Computed values

DFT (PBE) run on BaMgMoWO8 in I-4 finished: CBM effective mass = 1.58 m0
DFT (PBE) run on ordered PbS0.5Se0.5 in C2/m (remark: doubtful: the gap is so narrow that the bands may be inverted) finished: CBM effective mass = 0.11 m0
rev-vdW-DF2 run on Cs2AlGaS4 in C2, (001) in-plane biaxial strain of -2.4% finished: CBM effective mass = 0.37 m0
GLLB-SC run on CaCdHg6S8 in P-42m, under 4 GPa finished: CBM effective mass = 0.11 m0